First-principles data

crystal & symmetry & theory & inverse screening length [Å⁻¹] \\
\hline
CuMg2GaSe4 & I-42m & a fit to the RPA's screening (on r2SCAN's bands) & 1.17 \\
Cu2Al2SeS3 & C2 & a fit to the RPA's screening (on r2SCAN's bands) & 1.27 \\
HfO2 & P-3m1 & a fit to the RPA's screening (on r2SCAN's bands) & 1.38 \\
ZnIn2SnO6 & R3 & a fit to the RPA's screening (on r2SCAN's bands) & 1.44 \\
ZnAlON & Pmc2_1 & a fit to the RPA's screening (on r2SCAN's bands) & 1.41 \\
stannite CuZn2InS4 & - & a fit to the RPA's screening (on r2SCAN's bands) & 1.26 \\
InGa2Sb3 & Cc & a fit to the RPA's screening (on r2SCAN's bands) & 1.13 \\
kesterite Cu2MgSnSe4 & - & a fit to the RPA's screening (on r2SCAN's bands) & 1.17 \\
CdZn4Se5 & I-4m2 & a fit to the RPA's screening (on r2SCAN's bands) & 1.21 \\
MgZr2O5 & Cmcm & a fit to the RPA's screening (on r2SCAN's bands) & 1.36 \\
TmGaO3 & Pnma & a fit to the RPA's screening (on r2SCAN's bands) & 1.48 \\
Si(SO4)2 & C2/c & a fit to the RPA's screening (on r2SCAN's bands) & 1.43 \\
YSbSe3 & P21/m & a fit to the RPA's screening (on r2SCAN's bands) & 1.20 \\
La4Nb3VO16 & P-4 & a fit to the RPA's screening (on r2SCAN's bands) & 1.41 \\
MgAlON & Pca2_1 & a fit to the RPA's screening (on r2SCAN's bands) & 1.35 \\
Cu2ZnSiS4 & Pmn2_1 & a fit to the RPA's screening (on r2SCAN's bands) & 1.31 \\
Ge2TeSe2 & Cc & a fit to the RPA's screening (on r2SCAN's bands) & 1.07 \\
2H-WSe2 & - & a fit to the RPA's screening (on r2SCAN's bands) & 1.34 \\
ZnBe2S3 & Fdd2 & a fit to the RPA's screening (on r2SCAN's bands) & 1.31 \\
tetragonal NaTaO3 & P4/mbm & a fit to the RPA's screening (on r2SCAN's bands) & 1.35 \\
Mg2Ti3O8 & P6_3mc & a fit to the RPA's screening (on r2SCAN's bands) & 1.40 \\
SrAlGeF & P3m1 & a fit to the RPA's screening (on r2SCAN's bands) & 1.18 \\
InSnTe & R-3m & a fit to the RPA's screening (on r2SCAN's bands) & 1.08 \\
Na2HgSiTe4 & I-42m & a fit to the RPA's screening (on r2SCAN's bands) & 1.12 \\
Al2MoO6 & P42/mnm & a fit to the RPA's screening (on r2SCAN's bands) & 1.42 \\
AgCuZnSiTe4 & I-4 & a fit to the RPA's screening (on r2SCAN's bands) & 1.18 \\
BaZnTe2O7 & Ama2 & a fit to the RPA's screening (on r2SCAN's bands) & 1.38 \\
InGa3O6 & Cm & a fit to the RPA's screening (on r2SCAN's bands) & 1.42 \\
stannite Cu2ZnGeS4 & I-42m & a fit to the RPA's screening (on r2SCAN's bands) & 1.29 \\
SrCdZn2S4 & I-42m & a fit to the RPA's screening (on r2SCAN's bands) & 1.22 \\
BaHfN2 & P4/nmm & a fit to the RPA's screening (on r2SCAN's bands) & 1.36 \\
M-type LuTaO4 & - & a fit to the RPA's screening (on r2SCAN's bands) & 1.48 \\